Simulation summary

Q: What does r2SCAN+rVV10 give for the etch step (*O)3SiF + Cl2(g) → (*O)2SiClF + *OCl (Cl2 breaking the Si-O back bond) on α-quartz SiO₂(101̄0) surface with 7.6 vicinal Si-OH groups per nm² (A_cell = 1.31 nm²) (remark: the reference surface relaxed to a lower form)?
A: The change in the slab's outward dipole per simulation cell from the unreacted surface to the products before desorption is 0.01 e Å.